DFT results

rev-vdW-DF2 gives RuO₂(ads) on Ru(101̄1) (remark: this method missed its lab check on binding energies) a harmonic free energy of adsorption at 10 Pa (200 °C) of -4.84 eV, a harmonic free energy of adsorption at 10 Pa (300 °C) of -4.55 eV and a harmonic free energy of adsorption at 10 Pa (400 °C) of -4.27 eV. HSE06 gives the point defect Sn_Pb in ordered PbZr₀.₅Ti₀.₅O₃ (R3m) (at the 3a Wyckoff position with 9 O nearest neighbours, average distance 2.77 Å) (remark: the host's gap is unsure) a transition level above valence band (+2/0) of 1.28 eV and a transition level below conduction band (+2/0) of 2.65 eV. RPBE//rev-vdW-DF2 predicts that the reaction Al(C2H5)(Cp)* → Al(Cp)* + C2H5* on Al/Ni-terminated NiAl(110) has an activation barrier from the adsorbed reactant of 0.32 eV. r²SCAN predicts that an O atom (bonded to 3 Ga at 1.83 to 2.22 Å) in amorphous Ga₂O₃ (pristine structure from quench run 4) (remark: such values missed their lab check; a learned potential made the glass) has a quadrupole coupling C_Q of ¹⁷O of 5.55 MHz and a field-gradient asymmetry η of 0.41. r²SCAN gives an In atom (bonded to 6 O; 3.63 Å from the defect) at an O vacancy holding two H (charge +2; as one H on metal and a hydroxyl; the missing O was bonded to 2 In and 2 Zn; nearest metals Zn at 1.9 Å, In at 2.0 Å, In at 2.3 Å, Zn at 3.0 Å and Zn at 3.5 Å) in In-Zn-O in the amorphous phase (In:Zn at. ratio 1:2) (remark: such values missed their lab check, which had only other elements; a learned potential made the glass) a quadrupole coupling C_Q of ¹¹⁵In of -169 MHz and a field-gradient asymmetry η of 0.62. RPBE-D3//r2SCAN+rVV10 gives Zr(NMe2)4 adsorbed on hydroxylated wurtzite ZnO(10-10), with 3.0 terminal OH, 3.0 bridging OH and 3.0 H2O per nm² (molecularly adsorbed at 0.75 per nm²) (remark: not checked against measurements; the gap nearly closes, so it's sensitive to the cell and method; at best metastable, as a reacted form is lower in r2SCAN+rVV10; a bond of the surface opens) an adsorption energy (negative if bound) of -1.39 eV. r2SCAN + spin-orbit coupling + Boltzmann transport with a constant relaxation time gives B2 osmium monosilicide (r2SCAN-relaxed structure) (remark: the same calculation in r2SCAN missed its lab check on Hall coefficients for a constant mean free path; the mean Hall coefficient's sign depends on the scattering that is assumed) an ordinary weak-field Hall coefficient at 295 K (negative if electron-like) of -0.905 ×10⁻¹⁰ m³/C. LAK predicts that substitutional Al at the Hf site in an amorphous HfO₂ stack between TaN(001) electrodes (2.4 Å from the terminating plane of the electrode at interface 1, local bonding 1 N + 6 O, density per area 8.0×10¹³ cm⁻²) (remark: one site in one model; includes another atom's leaving its site; includes a wider rearrangement of the stack; only its sign was checked against measurements) has a shift of the electron barrier (positive if the effective work function rises) of -0.10 eV.